[r²SCAN+rVV10//rev-vdW-DF2] reaction Al(CH3)3F* + TaF4* → Al(CH3)2F* + Ta(CH3)F4* on the Al-terminated Al3Ta(110) surface (remark: the same calculation in rev-vdW-DF2 missed its lab check; the saddle is only one stage's, and another may be higher; DFT didn't follow the whole path): activation barrier with respect to the separately adsorbed reactants = 0.34 eV
[r²SCAN+rVV10//rev-vdW-DF2] the reaction Me-amd* + H2O2* → HMe-amd* + OOH* on Cu(111), HMe-amd: N,N'-dimethylacetamidine, Me-amd: N,N'-dimethylacetamidinate (remark: the same calculation in rev-vdW-DF2 missed its lab check; a lower minimum lies just before the saddle; the top lies below the separated reactants or products): activation barrier with respect to the separately adsorbed reactants = -0.13 eV
[rev-vdW-DF2] the reaction Al(CH3)3Cl* + NiCl* → Al(CH3)2Cl* + Ni(CH3)Cl* on Al/Ni-terminated NiAl(110) (remark: this method missed its lab check; the path may rise further; only an estimate, as no saddle converged): activation barrier with respect to the separately adsorbed reactants = 0.39 eV
[rev-vdW-DF2] CH3C(O)CHCHCHCHCH* + O* → CH2C(O)CHCHCHCHCH* + OH* step on the (110) surface of Mo (remark: this method missed its lab check; the barrier may be too low, as DFT didn't follow the whole path): activation barrier with respect to the separately adsorbed reactants = 1.38 eV
[optB88-vdW//rev-vdW-DF2] formation of Hacac* and Ru(acac)* from Ru(acac)2* and H* on Ru(10-11), Hacac: acetylacetone (enol), acac: acetylacetonate (remark: the same calculation in rev-vdW-DF2 missed its lab check; only an estimate, as no saddle converged): activation barrier with respect to the separately adsorbed reactants = 1.88 eV
[r²SCAN+rVV10//rev-vdW-DF2] CH2CH* + O* → CH2C* + OH* step on the (111) surface of Ir (remark: the same calculation in rev-vdW-DF2 missed its lab check): activation barrier with respect to the separately adsorbed reactants = 1.25 eV
[optB88-vdW//rev-vdW-DF2] CH3CH* + O* → CH2CH* + OH* step on the (211) surface of Rh (remark: the same calculation in rev-vdW-DF2 missed its lab check): activation barrier with respect to the separately adsorbed reactants = 1.10 eV
[rev-vdW-DF2] AlI2* + CoCl2* → AlClI2* + CoCl* on CoAl(110) (Al/Co termination) (remark: this method missed its lab check; a bond is so stretched that an adsorbate may be little more than its pieces; close to its periodic image, so may depend on the cell's size; only an estimate, as no saddle converged; further bonds break past the saddle; the top lies below the separated reactants or products): activation barrier with respect to the separately adsorbed reactants = -0.10 eV
[optB88-vdW//rev-vdW-DF2] surface reaction Mo(NH2)F(ads) + H(ads) → Mo(NH2)(ads) + HF(ads) on Mo/N-terminated β-Mo2N(001) (remark: the same calculation in rev-vdW-DF2 missed its lab check; the saddle is only one stage's, and another may be higher; DFT didn't follow the whole path): activation barrier with respect to the separately adsorbed reactants = 2.34 eV
[RPBE//rev-vdW-DF2] AlH3Br(ads) + TiBr3(ads) → TiHBr3(ads) + AlH2Br(ads) on Al-terminated γ-TiAl(110) (remark: a bond is so stretched that an adsorbate may be little more than its pieces; may include the slab's own magnetism; further bonds break past the saddle): activation barrier with respect to the separately adsorbed reactants = 0.27 eV
[optB88-vdW//rev-vdW-DF2] NH* + O* → OH* + N* on Mo5Si3 (110), Si-terminated surface (remark: the same calculation in rev-vdW-DF2 missed its lab check): activation barrier with respect to the separately adsorbed reactants = 1.99 eV
[optB88-vdW//rev-vdW-DF2] elementary step H2O(ads) + Cl(ads) → HCl(ads) + OH(ads) on the Si-terminated (10-12) surface of TaSi2 (remark: the same calculation in rev-vdW-DF2 missed its lab check): activation barrier with respect to the separately adsorbed reactants = 0.50 eV
[r²SCAN+rVV10//rev-vdW-DF2] the reaction Ni(tmeda)Cl2* + H* → Ni(tmeda)Cl* + HCl* on Si-terminated NiSi2(111), tmeda: tetramethylethylenediamine (remark: the same calculation in rev-vdW-DF2 missed its lab check; a lower path, on which other bonds change too, may exist; only an estimate, as no saddle converged; further bonds break past the saddle): activation barrier with respect to the separately adsorbed reactants = 1.19 eV
[r²SCAN+rVV10//rev-vdW-DF2] elementary step SiH4(ads) + I(ads) → SiH3(ads) + HI(ads) on the Si-terminated (110) surface of Mo3Si (remark: the same calculation in rev-vdW-DF2 missed its lab check): activation barrier with respect to the separately adsorbed reactants = 1.71 eV
[rev-vdW-DF2] C2H5* + O* → C2H4* + OH* step on the (0001) surface of Co (remark: this method missed its lab check): activation barrier with respect to the separately adsorbed reactants = 0.93 eV
[r²SCAN+rVV10//rev-vdW-DF2] TiF4 + SiI3 → TiF3 + SiFI3 reaction with all species adsorbed on Si-terminated TiSi2(111) in the C54 structure (remark: the same calculation in rev-vdW-DF2 missed its lab check; DFT didn't follow the whole path; further bonds break past the saddle): activation barrier with respect to the separately adsorbed reactants = 0.82 eV
[r²SCAN+rVV10//rev-vdW-DF2] reaction AlH(CH3)2Cl* + RuCl3* → Ru(CH3)Cl3* + AlH(CH3)Cl* on the Al-terminated RuAl(100) surface (remark: the same calculation in rev-vdW-DF2 missed its lab check; a bond is so stretched that an adsorbate may be little more than its pieces; the barrier may be too low, as DFT didn't follow the whole path; a lower minimum lies just before the saddle): activation barrier with respect to the separately adsorbed reactants = 0.27 eV
[r²SCAN+rVV10//rev-vdW-DF2] the reaction W(N(CH3)2)* + O* → W(CH3NCH2)* + OH* on W(110) (remark: the same calculation in rev-vdW-DF2 missed its lab check): activation barrier with respect to the separately adsorbed reactants = 1.71 eV
[optB88-vdW//rev-vdW-DF2] the reaction TiF4* + AlCl2* → AlCl2F* + TiF3* on Al-terminated Al3Ti(110) (remark: the same calculation in rev-vdW-DF2 missed its lab check): activation barrier with respect to the separately adsorbed reactants = 0.58 eV
[rev-vdW-DF2] CH3CH(CH3)O* + NH3* → CH3CH(CH3)OH* + NH2* on TiN(100) (N/Ti termination) (remark: this method missed its lab check; the saddle has no imaginary mode on a rigid slab; the top lies below the separated reactants or products): activation barrier with respect to the separately adsorbed reactants = 0.78 eV
[r²SCAN+rVV10//rev-vdW-DF2] the reaction HCOOH* + Cl* → HCOO* + HCl* on Ni(111) (remark: the same calculation in rev-vdW-DF2 missed its lab check; only an estimate, as no saddle converged): activation barrier with respect to the separately adsorbed reactants = 0.98 eV
[r²SCAN+rVV10//rev-vdW-DF2] RuF5* + SiCl3* → RuF4* + SiCl3F* on Ru/Si-terminated RuSi(110) (CsCl-type) (remark: the same calculation in rev-vdW-DF2 missed its lab check; only an estimate, as no saddle converged; further bonds break past the saddle): activation barrier with respect to the separately adsorbed reactants = 1.15 eV
[RPBE//rev-vdW-DF2] the reaction Ni(CH2CHCH2)* + H* → Ni* + CH3CHCH2* on Ni/Si-terminated NiSi(111) (remark: the saddle is only one stage's, and another may be higher; DFT didn't follow the whole path): activation barrier with respect to the separately adsorbed reactants = 1.19 eV
[optB88-vdW//rev-vdW-DF2] the reaction TaBr2* + H* → TaBr* + HBr* on N-terminated ε-TaN(10-11) (remark: the same calculation in rev-vdW-DF2 missed its lab check; only an estimate, as no saddle converged): activation barrier with respect to the separately adsorbed reactants = 3.09 eV
[rev-vdW-DF2] the reaction MoO2Br2* + Si* → MoO2Br* + SiBr* on Si-terminated hexagonal MoSi2(10-11) (remark: this method missed its lab check): activation barrier with respect to the separately adsorbed reactants = 0.83 eV
[rev-vdW-DF2] AlH(CH3)2 + CuI → AlH(CH3)2I + Cu reaction with all species adsorbed on Al-terminated θ-CuAl2(001) (remark: this method missed its lab check; the surface itself rearranges): activation barrier with respect to the separately adsorbed reactants = 0.63 eV